First-principles data

Crystal, Symmetry, System, Method, Remark, Result
Ca2Pt3PdSi4, C222, "Ge substituting for Si (site 2 of 3), 1 in 12", OFR2, -, electronic DOS in a window of about ±0.4 eV centered on the Fermi energy 0.445 states/eV per atom
Hf1 Nb2 O9 Sr3, #123, "neutral point defect V_O (site 2 of 4), 30-atom host supercell", r2SCAN+rVV10, -, electronic DOS in a window of about ±0.4 eV centered on the Fermi energy 0.191 states/eV per atom
Mg2 Pd3 Zr3, #193, -, GGA-PBEsol, -, electronic DOS in a window of about ±0.4 eV centered on the Fermi energy 0.811 states/eV per atom
A15 V3Ir, Pm-3n, "Pb substituting for Ir, 12.5% Pb", r²SCAN, -, electronic DOS in a window of about ±0.4 eV centered on the Fermi energy 0.842 states/eV per atom
ordered PdTe0.5Se1.5, #7, -, HSE, -, electronic DOS in a window of about ±0.4 eV centered on the Fermi energy 0.448 states/eV per atom
L21 Co2FeAl, -, "point defect Cu_Fe, dopant: Cu, 25%", optB86b-vdW, -, electronic DOS in a window of about ±0.4 eV centered on the Fermi energy 0.630 states/eV per atom; spin polarization P close to the Fermi level -19.50 %; net spin magnetic moment per cell 14.39 μB; maximum spin magnetic moment on a single atom 2.634 μB
C1 Ge1 Si1 Sn1, #8, "point defect Ga_Si (site 3 of 3), dopant: Ga, 16.7%", LDA, -, electronic DOS in a window of about ±0.4 eV centered on the Fermi energy 0.139 states/eV per atom
Bi1 Pd9 Sn2, #123, "point defect Pb_Sn, site fraction 1/4", r2SCAN+SOC, -, electronic DOS in a window of about ±0.4 eV centered on the Fermi energy 0.342 states/eV per atom
Hf1 Sc1 Te4, #10, -, r2SCAN+D3(BJ), -, electronic DOS in a window of about ±0.4 eV centered on the Fermi energy 0.370 states/eV per atom
Mo3Al8, C2/m, "Zn substituting for Al (site 4 of 4), 1 in 24", r2SCAN+SOC, -, electronic DOS in a window of about ±0.4 eV centered on the Fermi energy 0.268 states/eV per atom
Hf5 N6 Ti1, #155, "neutral point defect B_i, 48-atom host supercell", r²SCAN, -, electronic DOS in a window of about ±0.4 eV centered on the Fermi energy 0.271 states/eV per atom
Al3 Ru2, #139, "vanadium substitutional on Ru, site fraction 1/10", r2SCAN-L, -, electronic DOS in a window of about ±0.4 eV centered on the Fermi energy 0.304 states/eV per atom; spin polarization P close to the Fermi level 7.45 %; net spin magnetic moment per cell 1.327 μB; maximum spin magnetic moment on a single atom 1.156 μB
TiSi2 (titanium disilicide), #153, "point defect Pb_Ti, site fraction 1/9", r²SCAN, -, electronic DOS in a window of about ±0.4 eV centered on the Fermi energy 0.370 states/eV per atom
Ag1 Ba4 Zn3, #25, -, GGA-PBEsol, doubtful: it relaxed to a cell whose proportions differ from the given one's by over 8%, electronic DOS in a window of about ±0.4 eV centered on the Fermi energy 0.924 states/eV per atom
V1 W1, #227, "neutral point defect C_i, 32-atom host supercell", r2SCAN+SOC, -, electronic DOS in a window of about ±0.4 eV centered on the Fermi energy 0.835 states/eV per atom
La1 Pt4 Zn1, #65, -, HSE, -, electronic DOS in a window of about ±0.4 eV centered on the Fermi energy 0.329 states/eV per atom
Ca3 In8 Mg3, #12, "neutral point defect Ca_i, 28-atom host supercell", optB88-vdW, -, electronic DOS in a window of about ±0.4 eV centered on the Fermi energy 0.401 states/eV per atom
C6 Cr1 Mo3 Ta2, #156, "neutral point defect C_i, 48-atom host supercell", r2SCAN+SOC, -, electronic DOS in a window of about ±0.4 eV centered on the Fermi energy 0.336 states/eV per atom
Ag1 N1 Ti2 Zr1, #123, -, HSE, -, electronic DOS in a window of about ±0.4 eV centered on the Fermi energy 0.514 states/eV per atom
Pt3SSe3Te2, Cm, "Bi substituting for Te (site 2 of 2), 1 in 12", MS-PBEl, -, electronic DOS in a window of about ±0.4 eV centered on the Fermi energy 0.226 states/eV per atom
As4 Ti4 Zr3, #71, -, LDA, -, electronic DOS in a window of about ±0.4 eV centered on the Fermi energy 0.708 states/eV per atom
Co2 Fe5 Ni1, #6, "neutral point defect V_Ni, 32-atom host supercell", HSE, -, electronic DOS in a window of about ±0.4 eV centered on the Fermi energy 0.327 states/eV per atom; spin polarization P close to the Fermi level -32.32 %; net spin magnetic moment per cell 76.35 μB; maximum spin magnetic moment on a single atom 3.159 μB
Co1 Fe1 Hf1 Si2, #119, "neutral point defect V_Fe, 25-atom host supercell", GGA-PBEsol, -, electronic DOS in a window of about ±0.4 eV centered on the Fermi energy 0.616 states/eV per atom
Ga4 Ir1 Zn1, #140, "neutral point defect Ga_Ir, 24-atom host supercell", r²SCAN, -, electronic DOS in a window of about ±0.4 eV centered on the Fermi energy 0.356 states/eV per atom